DFT results

crystal	symmetry	system	functional	result
Ag2MoBr6	R-3	+1% [11-20] uniaxial strain, lateral dimensions fixed	rev-vdW-DF2	magnetic moment 0.2 μB/atom
anti-K2NiF4-type K4OBr2	-	-	vdW-DF-cx	electron band mass 0.39 mₑ
AlB2-type VB2	P6/mmm	-2.4% biaxial strain in the (0001) plane, other dimensions held	r²SCAN	mean nearest-neighbor separation 1.876 Å; d_min(B–first shell) 1.683 Å; distance from boron to the furthest atom in its first coordination sphere 1.683 Å
TaCu2Al5	I4/mmm	6 GPa	HSE06	single-crystal elastic constant C33 169.2 GPa; single-crystal elastic constant C44 110.7 GPa; Poisson's ratio (Hill) 0.276; polycrystalline longitudinal elastic wave velocity v_l 6.218 km/s; S-wave velocity of the polycrystalline material 3.460 km/s; elastic-constant Debye temperature T_D 476.2 K